DFT results

Within r²SCAN+D3(BJ), 4H-SnS2 (P63mc) (at 8 GPa) is found to have a volume of 19.8 Å³ per atom.
Ta2Nb2AsP7 (P1) was studied in GGA-PBEsol, where its volume equals 15.9 Å³ per atom.